{"formula": "Ga-Zn-O in the amorphous phase (Ga:Zn at. ratio 1:2)", "case": "Zn atom (bonded to 4 O; 3.96 Å from the defect) at an O vacancy (charge +2; the missing O was bonded to 1 Ga and 2 Zn; nearest metals Zn at 1.7 Å, Ga at 2.6 Å, Zn at 3.1 Å, Zn at 3.2 Å and Ga at 3.3 Å)", "xc": "r²SCAN", "remark": "not checked against measurements; a learned potential made the glass; without the cell's charged background, about 0.2 eV higher per unit of positive charge; with the core hole its sign may differ", "initial-state Zn 1s binding-energy shift (relative to its element's mean in the defect-free film) [eV]": -0.24, "initial-state Zn 1s binding-energy shift (relative to the same atom without the defect) [eV]": -0.05}